DFT results

Task: estimate the r²SCAN+rVV10 result for LaGaTe2 in P21/m.
Answer: energy of formation -1.26 eV per atom

Q: What does r²SCANh give for PoO2 in Fm-3m?
A: The energy of formation is -0.96 eV per atom.
In experiments on it, the formation enthalpy is -60 kcal/mol, or -0.867 eV/atom (298 K).

Q: What does HSE06 give for Ba2MgH2S2 in I4/mmm?
A: The energy of formation is -1.42 eV per atom.

Q: What does r²SCAN give for K6Na3Al3H4F14 in Immm?
A: The energy of formation is -2.77 eV per atom.

Task: estimate the r²SCAN+rVV10 result for CoAuO2 in P6_3/mmc (NM calculation).
Answer: energy of formation -0.97 eV per atom

Task: estimate the r²SCAN result for KTl3V2O7 in P3.
Answer: energy of formation -2.04 eV per atom

Q: What does r²SCAN give for ScVOs2 in Fm-3m?
A: The energy of formation is -0.41 eV per atom.

Task: estimate the r²SCAN+rVV10 result for SnSe5 in C2/m.
Answer: energy of formation -0.12 eV per atom

Q: What does OFR2 give for VWAs4 in C2/m?
A: The energy of formation is -0.28 eV per atom.

Task: estimate the r²SCAN result for LiReO3 in Im-3.
Answer: energy of formation -1.83 eV per atom

Q: What does HSE06 give for NaBiNiWO6 in R3?
A: The energy of formation is -1.71 eV per atom.

Q: What does r²SCANh give for Th3AsN3 in P4_2/mnm?
A: The energy of formation is -1.87 eV per atom.